Computed values

r²SCAN predicts that the Mg interstitial (Mgᵢ) in rhombohedral aluminium fluoride (remark: the guest may have taken a host atom's site) has a shortest Mg–F bond length, q = 0 of 1.87 Å.